DFT results

At the DD-r²SCAN level, vanadium incorporated on the aluminum sublattice in wurtzite aluminum nitride [P63mc] (N↑ − N↓ equivalent to 1 μB at q = +1 and 2 μB at q = 0) (remark: such values missed their lab check) shows a ΔE_rel at q = +1, initial geometry q = 0 of 0.86 eV, a Huang-Rhys parameter for charge state +1, from the relaxed geometry of charge state 0 of 9.5, an effective phonon energy ħΩ in charge state +1, along the +1/0 configuration coordinate of 86 meV, a ΔE_rel at q = 0, initial geometry q = +1 of 0.88 eV, a Huang-Rhys parameter for charge state 0, from the relaxed geometry of charge state +1 of 10 and an effective phonon energy ħΩ in charge state 0, along the +1/0 configuration coordinate of 82 meV.
According to transition-state theory with Eckart tunneling on r²SCAN-D4//ωB97X-D3(BJ), the gas-phase reaction CpTa(CO)4 + PH3 → Ta(PH2)(CO)4 + C5H6 (remark: the same calculation in ωB97M-V missed its lab check on rates) has a log10 k_HPL at 100 °C (k in cm³/molecule/s) of -39.2, a log10 k_HPL at 200 °C (k in cm³/molecule/s) of -33.2, a log10 k_HPL at 300 °C (k in cm³/molecule/s) of -29.6 and a log10 k_HPL at 400 °C (k in cm³/molecule/s) of -27.2.
At the optB88-vdW//rev-vdW-DF2 level, the reaction AlH3(N(CH3)3)* → AlH2(N(CH3)3)* + H* on Al-terminated Al3Ti(110) precovered with 15.0 F per nm² (1.4 nm² cell) (remark: the same calculation in rev-vdW-DF2 missed its lab check on clean surfaces' barriers; the layer has a lower arrangement that the search missed; the barrier may be far too high, as the path may not begin at the reactant's lowest pose; the surface itself rearranges; counts from the reactant's rearranged layer; the top may be too high, as its layer is in a higher form than the reactant's; may include a further rebuilding of the surface; any barrier to entering the layer is left out) shows an apparent activation barrier, referenced to the gas-phase reactant of -0.06 eV.
At the PBEsol on HSE06 geometries level, the lanthanum–lutetium complex (La_Hf–Lu_Hf) in m-hafnia (charge -1, spin 1/2, about C1 symmetry, nucleus: O with 1 Hf at 2.07 Å, 1 O at 2.13 Å, 1 Lu at 2.14 Å and 1 La at 2.30 Å, with the most spin) (remark: this charge is never the stable one) shows a ¹⁷O Fermi contact term of -35.8 MHz, an anisotropic part b of the ¹⁷O hyperfine interaction (A∥ = a_iso + 2b) of -71.0 MHz, a quadrupolar coupling constant χ of oxygen-17 of -7.09 MHz and an integrated spin magnetization in the atom's Voronoi volume of 0.443 electrons.
According to RPBE//rev-vdW-DF2, Si3H8* → SiH3SiHSiH3* + H* on Ni/Si-terminated NiSi(111) with 1.9 EtCp/nm² preadsorbed (1.54 nm² surface supercell) (remark: the reactant is unbound in this method, so this means little) has an energy barrier for the surface reaction from the adsorbed initial state of 0.09 eV.
At the ωB97X-D3(BJ) level, the gas-phase proton-transfer reaction GaClF2 + HCl → GaCl2F + HF shows a first reactant's reacting Ga–F bond length of 1.73 angstrom, a MBO(Ga–F) for the reacting bond in the first reactant of 1.05, an atomic charge of Ga in the first reactant from Hirshfeld population analysis of 0.72 e, a length of the reacting H–Cl bond in the second reactant of 1.28 angstrom and a MBO(H–Cl) for the reacting bond in the second reactant of 0.99.
According to RPBE on rescaled r²SCAN geometries, an unsupported 0.7-nm-thick nanosheet with (110) faces, made of cubic niobium metal (Nb) [Im-3m] (thickness: 3 atomic layers, top-side adsorbate: ordered O at 6.4 atoms/nm², temperature: 300 K, transport direction: [001]) (remark: not checked against measurements) has a width-normalised ballistic conductance for a chemical potential shift of -0.2 eV of 11.0 G₀/nm, a width-normalised ballistic conductance for a chemical potential shift of -0.1 eV of 11.4 G₀/nm, a width-normalised ballistic conductance for a chemical potential shift of +0.1 eV of 10.5 G₀/nm and a width-normalised ballistic conductance for a chemical potential shift of +0.2 eV of 10.3 G₀/nm.
At the DD-PBE0 on HSE06 geometries level, cadmium incorporated on the gallium sublattice (Cd_Ga) in alpha-gallium(III) nitride (charge 0, spin 1/2, about Cs symmetry, nucleus: N with 3 Ga at 1.94 to 1.95 Å and 1 Cd at 2.26 Å, with the most spin) shows a ¹⁴N isotropic hyperfine coupling constant of 16.9 MHz, a nitrogen-14 anisotropic hyperfine parameter (A∥ − a)/2 of 23.8 MHz, a ¹⁴N nuclear quadrupole coupling constant of 3.15 MHz and an integrated spin magnetization in the atom's Voronoi volume of 0.490 electrons.
At the DD-RSH-CAM level, lithium incorporated on the boron sublattice (Li_B) in hexagonal boron nitride (remark: a further charge may be stable) shows a maximum stable charge state, q_max of 1 e.
According to RPBE, the nitrogen–rhenium complex (N_Se–Re_W) in 2H-tungsten diselenide (2H polytype, at the measured lattice, charge 0, Cs symmetry, local vibrational mode: the 2nd highest of 4) has a harmonic frequency of 553 cm⁻¹.
At the r2SCAN level, cubic ZnS:Cl (F-43m) with Cl_S on 3.12% of S sites, 8.0×10²⁰ cm⁻³ (non-SOC calculation, ordered array of neutral impurities, host at its undoped r2SCAN lattice constants) (remark: not checked against measurements) shows a number of free electrons per dopant atom of 1.
According to r²SCAN+rVV10//rev-vdW-DF2, the reaction NiCp(NO)* → Ni(Cp)* + NO* on Ni-terminated δ-Ni2Si(100) (axes b < a < c) precovered with 5.7 CH3 per nm² (1.05 nm² surface supercell) (remark: the same calculation in rev-vdW-DF2 missed its lab check on clean surfaces' barriers; the layer rearranges into a higher form than its reference, and a lower one may exist; DFT didn't follow the whole path) has an energy barrier for the surface reaction from the adsorbed initial state of 0.82 eV and an apparent activation barrier, referenced to the gas-phase reactant of -0.95 eV.
At the RPBE//r²SCAN+rVV10 level, the reaction In* + 3 F* + Hacnac(g) → In vacancy + InF2(acnac)(g) + HF(g) (acnac = 4-iminopent-2-en-2-olate) at a top In atom (originally bonded to 6 F) on InF3 (01-12) (surface unit cell of 1.17 nm²) (remark: r2SCAN+rVV10 missed its lab check on which materials etch) shows an overall reaction energy per atom removed of 2.71 eV.
At the harmonic transition-state theory on RPBE//rev-vdW-DF2 level, the reaction CoO(EtCp)* → Co(EtCp)* + O* on Co(0001) shows a base-10 logarithm of the forward reaction rate constant in s⁻¹ at 200 °C of 7.9, a base-10 logarithm of the forward reaction rate constant in s⁻¹ at 300 °C of 8.8, a base-10 logarithm of the forward reaction rate constant in s⁻¹ at 400 °C of 9.5 and a log10 of the reverse rate constant in s⁻¹ at 300 °C, per site at unit coverages of 8.5.
According to harmonic transition-state theory on optB88-vdW//rev-vdW-DF2, the SiH4* → SiH3* + H* step on a RhSi(011) surface (MnP type, b < a < c) terminated by Si and precovered with 12.6 Si atoms per nm² (1.58 nm² surface supercell) (remark: the same calculation in rev-vdW-DF2 missed its lab check on clean surfaces' barriers; the search may have missed a lower arrangement of the layer) has a base-10 logarithm of the forward reaction rate constant in s⁻¹ at 200 °C of 7.0, a base-10 logarithm of the forward reaction rate constant in s⁻¹ at 300 °C of 7.7, a base-10 logarithm of the forward reaction rate constant in s⁻¹ at 400 °C of 8.2, a log10 of the reverse rate constant in s⁻¹ at 300 °C, per site at unit coverages of 2.4 and a base-10 logarithm of the reactive sticking coefficient at 300 °C of -3.5.
At the TASK on r²SCAN geometries level, P-4m2 GaAlAs2 with 3.4×10²⁰ C atoms/cm³ occupying 1.56% of the As positions (chemically ordered alloy, periodic neutral impurities, r2SCAN lattice of the undoped host, spin-orbit coupling neglected) (remark: not checked against measurements) shows a doping-induced shift of the lowest level of the split conduction band edge of -0.045 eV, a spectral weight of the lowest level formed by splitting of the conduction band edge Ec of 42 %, a dopant-induced shift of the second-lowest CBM sublevel of 0.033 eV, a CB-edge spectral weight in the 2nd-lowest split level of 49 %, a doping-induced shift of the third-lowest sublevel of the split conduction band edge of 0.158 eV and a spectral weight of the third-lowest level into which the conduction band edge splits of 7 %.
At the HSE06 level, Cr on Zn's site in wurtzite ZnO [P63mc] (charge +1, spin 3/2, about Cs symmetry, nucleus: Zn with 4 O at 1.95 to 1.99 Å, 3.32 Å from the atom with the most spin, mean of 2 alike) (remark: the isotropic part lacks core polarization) shows a smallest-magnitude principal value of the ⁶⁷Zn hyperfine tensor of 2.66 MHz, an intermediate-magnitude principal value of the ⁶⁷Zn hyperfine tensor of 2.96 MHz and a principal component of A(⁶⁷Zn) with the largest absolute value of 3.48 MHz.
At the r2SCAN level, a chromium interstitial defect (Cr_i) in hexagonal tantalum nitride Ta5N6 [P63/mcm] shows a Bader charge on Cr of 1.50 e, a Cr site moment, m(Cr) of 2.77 μB, a trace of the relaxation volume tensor of 4.2 Å³ and a closest Cr-N contact of 2.11 angstrom.
According to r²SCAN with HSE06 band edges, Cd on Ge's site in α-quartz GeO2 [P3121] (remark: not converged with the cell's size; an unsure finite-size correction; the carriers may be the host's own; a charge may not be stable; the host's gap may be too narrow; the carriers probably lie mostly on the host's atoms) has a (4+/3+) defect level above the top of the valence band of 0.69 eV and a (4+/3+) defect level below the bottom of the conduction band of 4.79 eV.
According to r2SCAN, Ni at the Σ3 (112)[1-10] symmetric tilt grain boundary in fcc Al (1.28 solute atoms per nm²) (remark: this method missed its lab check) has a solute segregation energy from its most stable site in bulk Al to the most favourable segregation site (negative for exothermic segregation) of -0.65 eV.
At the RPBE level, Ni(111) with adsorbed N2H4 and no other surface species or termination layer (adsorbed without dissociation, 1.20/nm²) (remark: the same calculation in r2SCAN+rVV10 missed its lab check) shows an adsorbate binding energy Eb (more negative = stronger binding) of -0.48 eV.
According to r2SCAN, vacancy-assisted ruthenium migration in cubic IrAl intermetallic [Pm-3m] (starting from Ru_Al + V_Al, lowest-energy pair with Ru moved to the Ir site) (remark: this method missed its lab check; the ideal crystal is unstable in this method; an upper bound) has an activation energy of diffusion at a fixed vacancy concentration of 2.04 eV.
At the LAK on r²SCAN geometries level, an O atom (bonded to 2 In, 1 Ga and 1 Zn; 3.59 Å from the defect) at interstitial H (charge -1; as a hydroxyl; nearest metals Zn at 2.5 Å, Zn at 2.6 Å, Zn at 2.6 Å, Zn at 2.6 Å and In at 2.7 Å) in non-crystalline In–Ga–Zn oxide with [In]:[Ga]:[Zn] = 1:1:2 (remark: such values missed their lab check; a learned potential made the glass; it may ionize in a larger cell; metals trap two of the electrons, and in HSE06 such forms are almost never as stable as charge +1; includes a lasting rearrangement of the glass) shows a C_Q(¹⁷O) of 2.59 MHz.
According to r²SCAN ΔSCF on r²SCAN+rVV10 geometries, an O atom (in C9H17N2O3Ti; bonded to O and C; accepting an H bond from O) of the adsorbed product of the step O-Ti(C5H5)(NMe2)2* + O3 → O-Ti(NMe2)2(C5H5O3)* (earlier: TiCp(NMe2)3 binds at O-H and loses NMe2 as HNMe2) on α-cristobalite SiO2(101) with 4.9 single silanols per nm² (coverage 0.61 per nm²) (remark: not checked against measurements; the product may have lower forms; less sure, as electrons probably drifted into a level that the hole pulls down) has an O 1s core-electron binding energy shift (ΔCEBE) relative to O bound to O in an isolated O3 molecule of -2.19 eV and a core-hole relaxation part of ΔEB(O 1s) w.r.t. O bound to a neighbouring O in gas-phase O3 of -1.87 eV.